Calculated properties

According to r2SCAN, orthorhombic VCrRhIr in No. 47 has a mean Bader basin volume (V) of 9.3 Å³, a mean Bader basin volume (Cr) of 9.9 Å³, a mean Bader basin volume (Rh) of 16.2 Å³ and a mean Bader basin volume (Ir) of 18.7 Å³.
At the r²SCAN+rVV10 level, monoclinic Y$_{4}$CAs in No. 15 shows a mean Bader basin volume (Y) of 24.1 Å³, a mean Bader basin volume (C) of 22.0 Å³ and a mean Bader basin volume (As) of 35.4 Å³.
At the r2SCAN level, hexagonal La$_{2}$Ni in No. 189 shows a mean Bader basin volume (La) of 26.9 Å³ and a mean Bader basin volume (Ni) of 27.1 Å³.
According to r2SCAN, tetragonal LaNi$_{12}$ in No. 139 has a mean Bader basin volume (La) of 18.4 Å³ and a mean Bader basin volume (Ni) of 11.7 Å³.
According to r2SCAN, LaNiAgGa2 in P4/nmm has a mean Bader basin volume (La) of 22.0 Å³, a mean Bader basin volume (Ni) of 16.8 Å³, a mean Bader basin volume (Ag) of 21.4 Å³ and a mean Bader basin volume (Ga) of 17.7 Å³.
At the r2SCAN level, monoclinic Hf$_{3}$Zn$_{2}$Ga$_{4}$ in No. 12 shows a mean Bader basin volume (Hf) of 15.4 Å³, a mean Bader basin volume (Zn) of 15.6 Å³ and a mean Bader basin volume (Ga) of 18.2 Å³.
At the r2SCAN level, hexagonal Sr$_{2}$Rh$_{12}$As$_{7}$ in No. 174 shows a mean Bader basin volume (Sr) of 16.2 Å³, a mean Bader basin volume (Rh) of 16.5 Å³ and a mean Bader basin volume (As) of 15.3 Å³.
According to r2SCAN, trigonal YAgGa$_{2}$Al$_{2}$ in No. 164 has a mean Bader basin volume (Y) of 16.1 Å³, a mean Bader basin volume (Ag) of 21.1 Å³, a mean Bader basin volume (Ga) of 25.2 Å³ and a mean Bader basin volume (Al) of 11.7 Å³.
According to r²SCAN+U, monoclinic Sr$_{2}$Cu(BO$_{3}$)$_{2}$ in No. 12 has a mean Bader basin volume (Sr) of 16.1 Å³, a mean Bader basin volume (Cu) of 10.4 Å³, a mean Bader basin volume (B) of 1.5 Å³ and a mean Bader basin volume (O) of 14.1 Å³.
At the r²SCAN+U level, monoclinic CaEu$_{3}$V$_{4}$O$_{12}$ in No. 6 shows a mean Bader basin volume (Ca) of 11.5 Å³, a mean Bader basin volume (Eu) of 15.2 Å³, a mean Bader basin volume (V) of 7.0 Å³ and a mean Bader basin volume (O) of 11.7 Å³.
At the r2SCAN level, monoclinic ScPt$_{2}$Si$_{3}$ in No. 12 shows a mean Bader basin volume (Sc) of 10.5 Å³, a mean Bader basin volume (Pt) of 23.3 Å³ and a mean Bader basin volume (Si) of 12.8 Å³.
According to r2SCAN, monoclinic AgGa$_{5}$Al$_{4}$ in No. 12 has a mean Bader basin volume (Ag) of 22.7 Å³, a mean Bader basin volume (Ga) of 21.2 Å³ and a mean Bader basin volume (Al) of 13.3 Å³.
At the r2SCAN level, ScCo5 in F-43m shows a mean Bader basin volume (Sc) of 9.8 Å³ and a mean Bader basin volume (Co) of 13.1 Å³.
According to r²SCAN+rVV10, tetragonal Ag$_{2}$BiGeTe$_{4}$ in No. 121 has a mean Bader basin volume (Ag) of 25.3 Å³, a mean Bader basin volume (Bi) of 35.5 Å³, a mean Bader basin volume (Ge) of 21.6 Å³ and a mean Bader basin volume (Te) of 39.7 Å³.
At the r2SCAN level, orthorhombic Sc$_{3}$VC$_{4}$ in No. 71 shows a mean Bader basin volume (Sc) of 9.8 Å³, a mean Bader basin volume (V) of 12.1 Å³ and a mean Bader basin volume (C) of 12.9 Å³.
According to r²SCAN+rVV10, monoclinic IrSbBr$_{6}$ in No. 5 has a mean Bader basin volume (Ir) of 16.4 Å³, a mean Bader basin volume (Sb) of 20.6 Å³ and a mean Bader basin volume (Br) of 34.0 Å³.